Simulation summary

Q: What does DFT-PBEsol give for an ultrathin sheet of ordered Hf0.5Zr0.5SnSe4 (-1.5% biaxial strain in its plane)?
A: The WF is 5.7 eV.

Task: estimate the HSEsol result for a sheet of Sb2SeTe2.
Answer: electron affinity 4.3 eV

Task: estimate the DFT-PBEsol result for SiC2 (P-3m1, trigonal) (+1% biaxial strain in the (0001) plane, other dimensions held).
Answer: energy difference ΔE with respect to the unstrained lattice 2.493 meV/atom and average in-plane stress (σ_xx + σ_yy)/2 (tensile > 0) 5.585 GPa

Experimentally, Si3N4 (amorphous) has a band gap of 5.0 eV (298 K).
Task: estimate the DFT-PBE result for beta-Si3N4 (started as P63/m).
Answer: calculated bandgap 4.2 eV